Simulation summary

Calculations on N_i in CuAu-ordered GaAlAs2 (#115) (chemically ordered alloy) with r²SCAN with HSE06 band edges (remark: a lower state may be missing; such peaks were too low in GaN) yield an emission peak energy for radiative hole capture in charge state -1 of 0.54 eV.
Calculations on Al-doped Rh(100) (one substitutional dopant, site 3.7 Å below the surface) with rev-vdW-DF2 (remark: this method missed its lab check on pure metals) yield an E_f(Al_Rh) with respect to solid Al and Rh of -1.65 eV.
With ωB97X-D3(BJ), we obtain for an intermediate species in the gas-phase formation of Rh(SiH3)(CO)4 from RhH(CO)4 and SiH2 via insertion (singlet, with both the reactant and the product bonds) a molar entropy at 298 K and 1 bar referenced to the isolated reactants of -131.7 J/(mol K) and a Σq_Hirshfeld (atoms of reactant 1) of 0.23 e.
Calculations on the surface reaction BHN(C(CH3)(NCH3))(CH3)(ads) → BN(C(CH3)(NCH3))(CH3)(ads) + H(ads) on Ru(10-15) with harmonic transition-state theory on optB88-vdW//rev-vdW-DF2 (remark: the same calculation in rev-vdW-DF2 missed its lab check on barriers) yield a log10 of the reverse reaction rate per site in s⁻¹ at unit coverages and 300 °C of 7.5.
Calculations on SiMe2Cl2 adsorbed on hydroxylated monoclinic HfO2(-111), with 2.3 terminal OH and 2.3 bridging OH per nm² (0.76 intact molecules per nm²) with r²SCAN+rVV10 (remark: partly dissociated, with a bond stretched by over 18%; at best metastable, as a reacted form is lower in r2SCAN+rVV10) yield a minimum Cl-Hf distance between adsorbate Cl and surface Hf of 2.61 Å, a minimum Si-O distance between adsorbate Si and surface O of 1.72 Å, a shortest H···Cl hydrogen-bond distance (surface O-H donor) of 2.33 Å, a largest-magnitude change in Si-Cl bond length on adsorption (signed) of 0.530 Å and a largest-magnitude change in Si-C bond length on adsorption (signed) of 0.026 Å.
With ωB97M-V//r²SCAN+rVV10, we obtain for the reaction O-H* + SiMe2(NMe2)2 → O-SiMe2(NMe2)* + HNMe2 (first ligand exchange) on α-cristobalite SiO2(101) with 4.9 single silanols per nm² (1.63 nm² cell) (remark: not checked against measurements) an adsorption energy of the reactant before it reacts (negative values mean binding) of -0.97 eV, a reaction energy from separated reactants to separated products of -1.00 eV and a reaction energy at the most stable site found, from separated reactants to separated products of -1.28 eV.
Calculations on Cd_C in beta-silicon carbide (atoms exchanged with reservoirs of the pure elements) with HSE06 (remark: not checked against measurements) yield a formation energy at the VBM for charge state +4 of 5.04 eV, a formation energy at the VBM for charge state +3 of 5.64 eV and a formation energy at the VBM for charge state 0 of 10.09 eV.
Calculations on CpH adsorbed on Ni(111) with detailed balance with unit sticking on optB88-vdW//rev-vdW-DF2 (remark: the same calculation in rev-vdW-DF2 missed its lab check on binding energies) yield a log10 of the rate constant for desorption in s⁻¹ at 200 °C of 0.4, a log10 of the rate constant for desorption in s⁻¹ at 300 °C of 3.3 and a log10 of the rate constant for desorption in s⁻¹ at 400 °C of 5.4.
With optB88-vdW//rev-vdW-DF2, we obtain for CH2CH(a) → CH2(a) + CH(a), RhAl(110), Al/Rh termination (remark: the same calculation in rev-vdW-DF2 missed its lab check; the saddle has no imaginary mode on a rigid slab) an ETS − EIS, with the adsorbed reactant as initial state of 1.56 eV.
Calculations on the dissociation of adsorbed CH2C into adsorbed CHC and H on I-precovered Ir(111) (3.9 I atoms per nm²) (lateral cell area: 1.03 nm²) with rev-vdW-DF2 yield a dTS(C-H), breaking bond of 1.64 Å, a TS imaginary mode frequency with a frozen slab (absolute value) of 1007 1/cm, a net charge on the adsorbate at the saddle point (Bader partitioning) of -0.45 e and a ZPE correction to the forward barrier of -0.21 eV.
With scalar-relativistic LDA, we obtain for the isolated neutral Ge–Cd diatomic system (pair energy minus the sum of the isolated-atom energies, lowest state found) (remark: not checked against measurements) an E_int at R = 0.8 Å of 440.2 eV, an E_int at R = 0.9 Å of 277.1 eV, an E_int at R = 1 Å of 172.3 eV, an E_int at R = 1.1 Å of 106.8 eV, an E_int at R = 1.2 Å of 66.70 eV and an E_int at R = 1.3 Å of 42.06 eV.
Calculations on an In atom (bonded to 6 O; 3.78 Å from the defect) at interstitial H (charge -1; as H on metal; nearest metals Zn at 1.6 Å, In at 2.0 Å, Zn at 2.8 Å, Zn at 3.5 Å and Zn at 3.6 Å) in non-crystalline In–Ga–Zn oxide with [In]:[Ga]:[Zn] = 2:1:2 with r²SCAN (remark: such values missed their lab check, which had only other elements; a learned potential made the glass; usually not the lowest form at this charge) yield a nuclear quadrupole interaction constant C_Q(¹¹⁵In) of -264 MHz and a quadrupolar asymmetry parameter ηQ of 0.15.
Calculations on an O atom (bonded to 1 In and 2 Ga at 1.83 to 2.10 Å) in amorphous InGaZnO4 (defect-free, quenched sample 4) with LAK on r²SCAN geometries (remark: such values missed their lab check; a learned potential made the glass) yield a C_Q (e²qQ/h) of ¹⁷O of 4.35 MHz.
With r²SCAN, we obtain for Si_db + H (site back-bonded to three Si) near the interface of a HfO2 film on a Si(001) substrate (top interface HfO2/Si(001), no. 1, 0.6 Å on the Si side) (remark: one site in one model; a lower structure may be missing; the same calculation in HSE06 missed its lab check) a ΔE_rxn for passivation (ref. molecular H2, EF at Si midgap, neg. = exothermic) of -0.96 eV.
With harmonic transition-state theory on r²SCAN+rVV10//rev-vdW-DF2, we obtain for the reaction Ni(acac)* + H* → Ni* + Hacac* on Si-terminated NiSi2(111) (Hacac: acetylacetone (enol), acac: acetylacetonate) (remark: the same calculation in rev-vdW-DF2 missed its lab check on barriers; the barrier may be far too high, as the path may not begin at the reactant's lowest pose; only an estimate, as no saddle converged) a lg(kf/s⁻¹) at 200 °C, site-normalised, unit coverages of -3.9, a lg(kf/s⁻¹) at 300 °C, site-normalised, unit coverages of -0.6, a lg(kf/s⁻¹) at 400 °C, site-normalised, unit coverages of 1.7 and a log10 of the reverse reaction rate per site in s⁻¹ at unit coverages and 300 °C of 4.3.
Calculations on the dissociation of adsorbed Ti(NH2)Br4 into adsorbed Ti(NH)Br4 and H on the N/Ti-terminated TiN(100) surface with rev-vdW-DF2 (remark: this method missed its lab check) yield an ETS − EIS, with the adsorbed reactant as initial state of 1.26 eV.